Computed values

| compound | symmetry | case | theory | EA [eV] |
|---|---|---|---|---|
| MgScGa | - | (110) film, about 9 Å thick, with Lu for the outermost Sc | PBEsol | 3.33 |
| As1 Se2 | C2/m, monoclinic | sheet, layer count 5 | HSE12s | 4.23 |
| Rb2HgGeSe4 | I-4 | (100) surface, 3.9 Å film | HSE06 | 3.44 |
| Cd2 Hg2 Mg1 S5 | Imm2, orthorhombic | (100) face, 8.2 Å thin film | BEEF-vdW | 4.78 |